DFT results

| crystal | functional | remark | reaction energy (each species adsorbed separately) [eV] |
|---|---|---|---|
| SiI2CH3* → SiICH3* + I* on Si/Ti-terminated Ti5Si3(0001) | r2SCAN+rVV10//rev-vdW-DF2 | not checked against measurements; run without spin, with rev-vdW-DF2's change with spin added; the program warned about an electronic state | -1.29 |